Computed values

PBEsol run on hexagonal YRuAl [P6̄2m, #189] finished: density of states within about 0.2 eV of the Fermi energy = 0.593 states/eV per atom, shear modulus (VRH average) = 41.60 GPa, Hill-averaged Young's modulus = 111.8 GPa, elastic stiffness coefficient c11 = 164.4 GPa, elastic stiffness coefficient c12 = 81.55 GPa, elastic stiffness coefficient c13 = 106.4 GPa
PBEsol run on CaCu2Se2 [P-3m1] (remark: doubtful) finished: average ε∞ = 10.18, direction-averaged n(0) = 3.190